First-principles data

compound & system & theory & ¹¹⁵In nuclear quadrupole coupling constant [MHz] & EFG asymmetry parameter η & ∫(ρ↑ − ρ↓) dV over the atom's Voronoi cell [electrons] & s-projected spin magnetization within the atom's PAW sphere [electrons] & p-orbital spin population in the atom's PAW sphere [electrons] \\
\hline
cubic In$_2$O$_3$ & nearest-neighbor Ga$_{In}$–Mo$_{In}$ pair, charge +1, spin 1, on the In site with 6 O at a mean 2.18 Å and the In site with 6 O at a mean 2.19 Å, about C1 symmetry, nucleus: In with 6 O at 2.13 to 2.26 Å, 3.38 Å from the atom with the most spin & HSE & 127 & 0.77 & 0.009 & 0.008 & 0.003 \\